Simulation summary

PBE+U gives Sr₄V₂O₄(Se₂O₅)(SeO₃)₄ [Fdd2] a formation energy of -2.04 eV per atom.

BLYP gives Cs2CO3 [P21/c] a formation energy of -1.75 eV per atom. As measured, it has a formation enthalpy of -1139.7 kJ/mol (298 K).

HSE06 predicts that layered perovskite Sr₂RuO₄ [I4/mmm] has a formation energy of -2.18 eV per atom.

r²SCANh gives Sb₂O₃ [Fd3̄m] a formation energy of -1.40 eV per atom. In experiments on it, the formation enthalpy is -1440.6 kJ/mol for Sb4O6 (cubic, 298 K).

PBEsol gives Ba2V2Te2O11 [P21/m] a formation energy of -2.23 eV per atom.

PBEsol predicts that olivine-type Cd2GeO4 [Pnma] has a formation energy of -1.41 eV per atom.

PBE+D3 gives rynersonite (CaTa₂O₆) a formation energy of -3.05 eV per atom.

optB86b-vdW predicts that CsGdHgSe₃ [Cmcm] has a formation energy of -1.29 eV per atom.